1. ZnAg3V2 in P4/mmm: optB88-vdW (remark: not the ground state; doubtful: it includes the strain energy of another functional's geometry) formation energy 0.3 eV per atom
2. ordered Hf0.25Ti0.75O2 in P2/m: DFT-PBEsol formation energy -3.2 eV per atom